At the DFT (LDA) level, Cd_Ti in δ′-Ti₂N (I4₁/amd, #141) (sublattice concentration 1/20) (remark: doubtful: it includes the strain energy of another functional's geometry) shows a ΔE_sub of 3.84 eV.
At the DFT (PBEsol) level, FeCo₉ (P6̄m2, #187) shows a second-order elastic constant C13 of 117.5 GPa, a second-order elastic constant C33 of 440.1 GPa, a second-order elastic constant C44 of 86.38 GPa, a maximum atom-resolved spin moment of 2.194 Bohr magnetons and a ν_VRH of 0.305.
At the vdW-DF2 level, Mo_Ga in Ga₂Te₅ (I4/m, #87) (sublattice concentration 1/8) (remark: doubtful: it includes the strain energy of another functional's geometry) shows a ΔE_sub of 2.03 eV.
According to DFT (r2SCAN), YTaIr₂Sb₂ (Pmn2₁, #31) has an electron band mass of 0.71 m0.
According to hybrid DFT (HSE06), a HfRhAl(010) slab (Pnma, #62) (t_film = 8.5 Å) has a calculated energy gap of 0.00 eV.
At the DFT (r2SCAN) level, Cs4KCuO2Se (P4/mmm) shows a unit cell dimension a of 5.945 angstrom and a c-axis lattice parameter of 8.764 angstrom.
At the hybrid DFT (HSE06) level, neutral V_Fe (site 2 of 2) in Fe₆AlGe (P6̄m2, #187) (24-atom cell, μi = μi(pure element)) (remark: doubtful: it includes the strain energy of another functional's geometry) shows a formation energy of 0.79 eV.
At the HSEsol level, Au substituting for Pt in Hf6PtSn (Pm-3) (1 in 4) shows a DOS within ~0.4 eV of EF of 0.646 states/eV per atom.
At the BLYP level, Fe_Ag in L12 Pt₃Ag (sublattice concentration 1/8) (remark: doubtful: it includes the strain energy of another functional's geometry) shows a ΔE_sub of -0.86 eV.
At the PET-OMat-S (machine-learned potential) level, Ni₂Se₃ (R3̄c, #167) shows a second-order elastic constant C44 of 32.08 GPa, a ν_VRH of 0.354, a vL (polycrystal) of 4.524 km/s, a polycrystalline transverse sound velocity of 2.148 km/s and an elastic Debye temperature θD of 277.5 K.
At the PET-OMat-S (machine-learned potential) level, Rh4Al9In3 (P1) shows a Hill shear modulus of 35.07 GPa, a Hill-averaged Young's modulus of 95.01 GPa, a highest Gamma-point phonon wavenumber of the calculated cell of 380.6 cm-1, a formation energy referenced to the Pnma phases of RhIn₃ and RhAl₃ of 84.65 meV per atom, a ν_VRH of 0.354 and a vL (polycrystal) of 5.104 km/s.
According to DD-PBE0, neutral V_In (site 2 of 2) in SrIn₂SnO₆ (R3, #146) (40 atoms/cell) has a calculated largest spacing between adjacent energy levels near the Fermi level of 2.109 eV, a calculated HOMO-LUMO energy gap ΔEHL of 0.957 eV, a net magnetic moment of the simulation cell (spin only) of 3 Bohr magnetons and a maximum atom-resolved spin moment of 0.459 Bohr magnetons.
According to r2SCAN+D3(BJ), neutral Te_S (site 3 of 4) in ordered PtS₀.₈Se₀.₆Te₀.₆ (P3m1, #156) (45 atoms/cell) has a mean radial displacement of the defect's first coordination shell (positive outward) of 0.100 angstrom and a maximum atomic displacement in the host lattice of 0.153 angstrom.
At the MS-PBEl level, neutral Auᵢ in Au₉CuIn₂ (P4/mmm, #123) (24-atom cell, μi = μi(pure element)) (remark: doubtful: it includes the strain energy of another functional's geometry) shows a formation energy of 1.96 eV.
According to HISS, neutral V_As (site 3 of 4) in a sheet of SiAs₂ (48 atoms/cell) has an ionization energy of 5.92 eV.
At the HSE12 level, a neutral Si vacancy (site 2 of 4) in Ti5Nb5Si6 (Cm) (48-atom cell) shows a DOS within ~0.4 eV of EF of 0.473 states/eV per atom.
According to DFT (PBEsol), Nb₄VIr₅ (P4/mmm, #123) has an incompressibility of 284 GPa.
At the DFT (r2SCAN) level, Co_Fe (next to 7 Al and 3 Fe) in LaFe₅Al₇ (C2, #5) (sublattice concentration 1/10) shows a DOS within ~0.4 eV of EF of 0.492 states/eV per atom, a spin polarisation of the electronic states near the Fermi level of -33.75 %, a net magnetic moment of the simulation cell (spin only) of 21.66 Bohr magnetons and a maximum atom-resolved spin moment of 2.804 Bohr magnetons.
According to r2SCAN+SOC, W substituting for Ti in Ti6N (C2/m) (1 in 24) has a DOS within ~0.4 eV of EF of 0.836 states/eV per atom.
At the DFT (r2SCAN) level, a CrFeSi(110) slab (F4̄3m, #216) (t_film = 13.1 Å) shows a WF of 4.67 eV.
According to SevenNet-0 (machine-learned potential), a Fe₅Al₄Si(110) slab (P4/mmm, #123) (t_film = 8.0 Å) has a specific surface energy of 1.77 J/m^2.
According to hybrid DFT (HSE06), a (101̄0) slab of Rb₂LiCrI₆ (about 14 Å thick, orientation given in the ordered crystal's axes, with bromine in place of the outermost iodine) has a maximum atom-resolved spin moment of 3.120 Bohr magnetons.
At the hybrid DFT (HSE06) level, ordered Mg₀.₂₅Hg₀.₅Zn₀.₂₅Te (R3m, #160) shows a calculated lowest direct band-gap energy E_dir of 0.726 eV.
According to PET-OMat-S (machine-learned potential), a MgLaNi₂P₂(112̄0) slab (P3̄m1, #164) (t_film = 5.9 Å) has a specific surface energy of 1.15 J/m^2.